Compound & System & Theory & Remark & Quadrupole coupling C_Q of ¹¹⁵In [MHz] \\
\hline
InGaZnO₄ (amorphous, low density, 5.24 g/cm³) & In atom (bonded to 6 O; 3.09 Å from the defect) at interstitial H (charge +1; as a hydroxyl; nearest metals Ga at 2.5 Å, Zn at 2.5 Å, Zn at 2.9 Å, In at 3.1 Å and In at 3.4 Å) & LAK on r²SCAN geometries & such values missed their lab check, which had only other elements; a learned potential made the glass; the sign means little, as η is near 1 & -171 \\